Simulation summary

GGA-PBEsol gives IrNi$_6$Ag in P4/mmm a net moment of 0.33 μB/atom.
TASK predicts that AlTi2NbN4 in R3m (on the lattice of CrTi2NbN4) has a density of states within about 0.2 eV of the Fermi level of 0.291 states/eV per atom.
DFT-LDA predicts that FeGaI$_6$ in Cm (at 0.5 GPa) has a largest spin moment on one atom of 3.380 μB.
WC predicts that SnSeTe in I2$_1$2$_1$2$_1$ has a calculated smallest direct gap of 1.122 eV.